BaCoInO<sub>4</sub> in Pna2<sub>1</sub>, No. 33; r²SCAN+U; mean atomic volume 16.6 A^3/atom
Ca<sub>2</sub>YP in P4/nmm, No. 129; r2SCAN meta-GGA; mean atomic volume 33.4 A^3/atom
ZrRuB<sub>2</sub> in Pnma, No. 62; r2SCAN meta-GGA; mean atomic volume 11.4 A^3/atom
K<sub>2</sub>Na<sub>2</sub>CdSbAs in R3m, No. 160; r2SCAN meta-GGA; mean atomic volume 36.0 A^3/atom
Mn<sub>2</sub>InC in P6<sub>3</sub>/mmc, No. 194; r2SCAN meta-GGA; mean atomic volume 12.9 A^3/atom
VWCu<sub>2</sub> in I4/mmm, No. 139; r2SCAN meta-GGA; mean atomic volume 13.0 A^3/atom
Y<sub>3</sub>CuAs<sub>2</sub>O<sub>2</sub> in Amm2, No. 38; r²SCAN+rVV10; mean atomic volume 18.2 A^3/atom
InTiIrO<sub>5</sub> in P2<sub>1</sub>2<sub>1</sub>2<sub>1</sub>, No. 19; r²SCAN+U; mean atomic volume 10.8 A^3/atom
LaCo2AlO5 in P21; HSE06 hybrid DFT; mean atomic volume 13.4 A^3/atom
Cu<sub>2</sub>FeF<sub>6</sub> in Cmcm, No. 63; r²SCAN+U; mean atomic volume 14.9 A^3/atom
CrMoF<sub>7</sub> in C2, No. 5; HSE06+D3; mean atomic volume 12.9 A^3/atom
Bi<sub>2</sub>PtO<sub>6</sub> in P6<sub>3</sub>/mcm, No. 193; r²SCAN+rVV10; mean atomic volume 16.7 A^3/atom
In<sub>2</sub>Al in P4/nmm, No. 129; r2SCAN meta-GGA; mean atomic volume 23.1 A^3/atom
CsLiMgH<sub>4</sub> in R3m, No. 160; r2SCAN meta-GGA; mean atomic volume 14.4 A^3/atom
BiCrGeO<sub>5</sub> in Pnnm, No. 58; r²SCAN+U+rVV10; mean atomic volume 11.8 A^3/atom
Rb<sub>2</sub>PdCr<sub>2</sub>Se<sub>4</sub> in Fmmm, No. 69; r²SCAN+rVV10; mean atomic volume 26.8 A^3/atom